DFT results

According to HISS, a slab cut parallel to the (100) plane of Ca₂Cu₂Ga (about 8 Å thick) has an electron work function of 3.22 eV.
According to DFT (PBEsol), Ta incorporated on the Zr sublattice in CrNi₄Zr [F-43m, cubic] (1 in 4) (remark: not the ground state) has a length of lattice vector a of 6.674 Å, an average nearest-neighbor distance at the 16-coordinate dopant site of 2.766 Å and a relative variation of the volume per atom of -1.264 %.